Simulation summary

We ran DFT (PBEsol) on lanthanum diselenide [Immm, orthorhombic] and found that its lowest ω_opt(Γ) (< 0 if imaginary) is 29.72 cm-1. When monoclinic silver carbonate (+1.5% biaxial strain in the (010) plane, other dimensions held) is calculated with DFT (PBEsol), the lowest ω_opt(Γ) (< 0 if imaginary) is 12.89 cm-1.